DFT results

When interstitial H in ScNiP in Pnma is calculated with r2SCAN, the single-atom hydrogen binding energy in the host is -0.71 eV, the relaxation volume Ω_rel of an interstitial hydrogen atom is 2.5 Å^3 and the change in total magnetization of the cell upon insertion of one H atom is 0.53 μB.
When interstitial H in Er2Rh3Ga in R-3m is calculated with r2SCAN (remark: 4f moments left out), the single-atom hydrogen binding energy in the host is 0.23 eV, the relaxation volume Ω_rel of an interstitial hydrogen atom is 3.7 Å^3 and the change in total magnetization of the cell upon insertion of one H atom is 0.00 μB.
We ran r2SCAN+rVV10 on interstitial H in rhombohedral La2Pd7Au3 in R3m, No. 160 and found that its single-atom hydrogen binding energy in the host is 0.29 eV, its relaxation volume Ω_rel of an interstitial hydrogen atom is 5.1 Å^3 and its change in total magnetization of the cell upon insertion of one H atom is 0.00 μB.
When interstitial H in tetragonal Ti2MnCu in P4/mmm, No. 123 is calculated with r2SCAN, the single-atom hydrogen binding energy in the host is 0.34 eV, the relaxation volume Ω_rel of an interstitial hydrogen atom is 2.3 Å^3 and the change in total magnetization of the cell upon insertion of one H atom is 0.00 μB.